First-principles data

CdI2-type hafnium disulphide was studied in r2SCAN+D3(BJ), where its energy relative to the Fd3̄m phase equals -8.96 meV/atom.